Computed values

Pt2Ni3IrAl6 [Amm2] by DFT (r2SCAN) → mass density 9.850 g/cm3, mean nearest-neighbor separation 2.526 angstrom, unit-cell edge length a 2.933 angstrom, cell parameter along the b axis 5.821 angstrom, c lattice constant 18.17 angstrom, mean distance d_avg of the 14 nearest atoms from the Ir site 2.734 angstrom
GeTa2C2Sn [I-4m2] by OFR2 (remark: doubtful: it includes the strain energy of another functional's geometry) → ΔH_f 0.64 eV/atom
1T-TiTe2 [P-3m1] by DFT (r2SCAN) → density of states within about 0.2 eV of the Fermi energy 0.419 states/eV per atom, average v_F 4.044 10⁵ m/s
α-quartz GeO2 [P3_121, trigonal], ε = -3% along [0001], all other strain components zero by hybrid DFT (HSE06) → mean nearest-neighbor separation 1.733 angstrom, distance from oxygen to the closest atom in its first coordination shell 1.733 angstrom, maximum distance from O to its first-shell neighbors 1.739 angstrom